{"formula": "HCOOH adsorbed on Mo(110) precovered with 1.7 C6H6 per nm²", "case": "1.75 nm² cell", "xc": "rev-vdW-DF2", "remark": "this method missed its lab check on clean surfaces; the clean surface's cell may differ in width", "adsorption energy penalty vs. the clean surface (positive = weaker binding) [eV]": 0.01}